First-principles data

compound, symmetry, system, theory, surface energy [J/m2]
ordered Mg₀.₄Cd₀.₆Se₀.₆Te₀.₄, R3m, "(112̄0)-oriented surface, 4.4 Å slab", PET-MAD-S 1.6 (machine-learned potential), 0.30
Ba₂CaAg₂S₄, C2/m, "(010)-oriented surface, 8.1 Å slab", MACE-MPA-0 (machine-learned potential), 0.70